{"compound": "4H(a)-tantalum(IV) selenide", "system": "-3% biaxial strain in the (0001) plane", "method": "r2SCAN+D3(BJ)", "a-axis lattice constant [Å]": 3.344, "lattice parameter c [Å]": 25.91, "density [g/cc]": 8.967, "average nearest-neighbor distance ⟨dNN⟩ [Å]": 2.568, "shortest bond length from Se to its first coordination sphere [Å]": 2.566, "first-shell Se bond distance (max.) [Å]": 2.570, "experimental value": "unstrained TaSe2 (4Ha, P-6m2): a = 3.43 Å, density = 8.665 g/cm³"}
{"compound": "Cs1 I2 In1", "space_group": "No. 166", "method": "HSE06", "computed bandgap [eV]": 3.17}
{"compound": "CoPtSe4", "space_group": "P2/m", "system": "+3% uniaxial strain along [010], other dimensions held", "method": "r²SCAN", "average DOS within approximately ±0.2 eV of the Fermi level [states/eV per atom]": 0.282}
{"compound": "Ba2 Zn1", "space_group": "No. 12", "method": "HSE06", "computed bandgap [eV]": 0.00}
{"compound": "B1 C1 V2", "space_group": "No. 38", "system": "on the lattice of Ti2BC", "method": "PBEsol", "remark": "without LO-TO splitting", "ω_max(Γ) [cm^-1]": 632}
{"compound": "O4 Te1 Zn1", "space_group": "No. 13", "system": "+3.6% biaxial strain in the (010) plane", "method": "HSE06", "average volume per atom [Å³ per atom]": 11.7}
{"compound": "Al3 Ir2", "space_group": "No. 164", "method": "r²SCAN", "minimum optical phonon frequency ω_min at the Γ point (imaginary modes negative) [cm^-1]": 132.7}
{"compound": "L12 FePt3", "system": "+1.6% biaxial strain in the (001) plane", "method": "PBEsol+DMFT", "remark": "not the ground state", "computed bandgap [eV]": 0.00}